Formula	Case	Method	Remark	Result
amorphous SiO2 with a monoclinic HfO2(001) overlayer	O atom (bonded to 3 Hf at 2.02 to 2.09 Å; 2.5 Å from the defect's centre; 3.3 Å into the monoclinic HfO2 from the interface) at an O vacancy (charge -2; 2.5 Å into the monoclinic HfO2 from the interface) in a stack	HSE06 ΔSCF	atoms' shifts narrowly missed their lab check; one small model of the interface	core-level O 1s binding-energy shift (relative to the mean line inside the monoclinic HfO2 without the defect) -0.97 eV
amorphous InGaZnO4 with 6.9 OH groups/nm²	O atom (in C2H6GaO; bonded to H and Ga, and to Ga of the surface; donating an H bond to O) of the adsorbed product of the step O-GaEt2* + H2O → O-GaEt(OH)* + C2H6 (earlier: GaEt3 binds at O-H and loses Et as C2H6), 0.86 nm⁻² coverage	PBEsol ΔSCF on r²SCAN+rVV10 geometries	not checked against measurements; one small patch, and a learned potential made the glass; the surface is metastable, as it has a lower form; the product may have lower forms	core-level O 1s binding-energy shift (relative to O bonded to 2 H in gaseous H2O) -3.60 eV